Computed values

## S diffusion along the coincidence interface of Rh(111) with N-terminated WC-type TaN(0001), commensurate 16:13 interface supercell, rotated 13.9°, TaN strained 1.5%/1.5%
PBEsol results
remark: the same calculation in r2SCAN missed its lab check; an idealized interface
migration barrier of the S_Rh–V_Rh complex in the [-101] direction: 1.83 eV
migration barrier of the S_Rh–V_Rh complex in the [1-21] direction: 1.83 eV